| Compound | Symmetry | Case | Theory | Remark | Result |
|---|---|---|---|---|---|
| InGaZnO4 (space group R3m) with 6.25% Zr substitution on the In sublattice (7.7×10²⁰ cm⁻³) | - | host crystal with unmixed Ga and Zn layers at its undoped r2SCAN lattice constants, regularly spaced neutral dopants, without spin-orbit effects | TASK on r2SCAN geometries | not checked against measurements | Fermi level above the conduction band edge (undoped host with as many electrons in rigid bands) 0.918 eV; density of states at the Fermi level (undoped host with as many electrons in rigid bands) 1.5e+21 per eV per cm³ |
| aqueous [Cu(C6H4NO2)(H2O)4]⁺ | - | octahedral, doublet, ligand bound by 1 carboxyl O and 1 ring N; ligand, in any protonation state: picolinate | ωB97M-V/SMD//B3LYP-D4 with 12 explicit outer waters | - | total intrinsic atomic orbital charge on the outer waters 0.34 e |
| HfZrO4 | Pc | germanium on the hafnium site (GeHf), polar orthorhombic phase, Hf and Zr in alternate (001) planes, charge +1, spin 1/2, about C1 symmetry, nucleus: Ge with 6 O at 1.89 to 1.98 Å, part of the defect, 1.89 Å from the atom with the most spin | r2SCAN on HSE06 geometries | - | quadrupole coupling eQVzz/h of ⁷³Ge -14.6 MHz; net spin on the atom (in its Voronoi cell) -0.012 electrons |
| bare W(110) | - | H2 adsorbed on a full inhibitor layer of butanal (bound by butanal → C4H7O* + ½ H2; 4.0 per nm²), 1.48 nm² cell | r2SCAN+rVV10 | - | shortest distance from the molecule's H to the surface's H 2.40 Å; net Bader charge of the adsorbed molecule 0.00 e |
| zinc-blende GeSi | F-43m | Li on Si's site | HSE06 hybrid DFT | may be too deep | transition level above valence band (0/-1) 0.35 eV; transition level below conduction band (0/-1) 0.74 eV; transition level above valence band (-1/-2) 0.68 eV; transition level below conduction band (-1/-2) 0.42 eV |
| Ag replacing Si at the (112)[1-10] STGB in C11b MoSi2 | - | 1 solute atom per 0.82 nm² | r2SCAN meta-GGA | not checked against measurements; the solute relaxes over 1 Å off that site | segregation energy from a substitutional site in bulk MoSi2 (negative if bound) (most stable site) -0.91 eV |
| gas-phase reaction between MoOF4 and SiCl3 yielding MoOF3 and SiCl3F by abstraction | - | - | transition-state theory with Eckart tunneling on PBE0-D3(BJ)//ωB97X-D3(BJ) | not checked against measurements; part of the path wasn't followed, so the barrier may be higher; overstated, as the saddle lies below the reactants | log10 of the rate constant in cm³ molecule⁻¹ s⁻¹ (100 °C, high-pressure limit) -13.0; log10 of the rate constant in cm³ molecule⁻¹ s⁻¹ (200 °C, high-pressure limit) -13.4; log10 of the rate constant in cm³ molecule⁻¹ s⁻¹ (300 °C, high-pressure limit) -13.7; log10 of the rate constant in cm³ molecule⁻¹ s⁻¹ (400 °C, high-pressure limit) -13.8 |
| W(cyclo[CCHCHCHCHCH]) adsorbed on Si-terminated tetragonal WSi2(112) | - | - | rev-vdW-DF2 | - | shortest bond from adsorbate W to surface Si 2.55 Å; shortest bond from adsorbate W to surface W 3.21 Å; shortest bond from adsorbate C to surface Si 1.91 Å; longest W-C bond length within the adsorbate 2.36 Å; longest C-C bond length within the adsorbate 1.45 Å |
| isolated system of two neutral sodium atoms | - | lowest-energy electronic solution found, vs. two non-interacting atoms | scalar-relativistic ωB97M-V | not checked against measurements | interaction energy (2.4 Å apart) -0.451 eV; interaction energy (2.6 Å apart) -0.647 eV |
| Fe | Im-3m | C migration by the interstitial mechanism, ferromagnetic, under 1 bar each of CH4 and H2, as if the solution stayed dilute and no compound formed | r2SCAN + harmonic transition-state theory on rescaled RPBE geometries and vibrations | the same calculation in RPBE missed its lab check on diffusivities; this functional tends to overestimate metals' moments | log10 of the permeability in atoms/(m s) (100 °C) -5.1; log10 of the permeability in atoms/(m s) (400 °C) 9.6 |
| AlN (wurtzite), Mg content 16.7% and Zr content 16.7% of cation sites | - | (0001) epitaxial film, 0% biaxial strain, alloy modeled by one Al32Mg8Zr8N48 SQS | r2SCAN+rVV10 | this method missed its lab check | electromechanical coupling kt² 17.5 % |
| amorphous indium-zinc oxide (1:1 In:Zn) | - | Zn atom (bonded to 3 O; to 4 O without the defect; 1.76 Å from the defect) at an O vacancy (charge 0; the missing O was bonded to 3 In and 1 Zn; nearest metals Zn at 1.8 Å, In at 2.0 Å, In at 2.5 Å, In at 2.7 Å and Zn at 2.8 Å) | r2SCAN meta-GGA | such values missed their lab check; a learned potential made the glass; the sign means little, as η is near 1 | quadrupole coupling C_Q of ⁶⁷Zn -10.9 MHz; field-gradient asymmetry η 0.92 |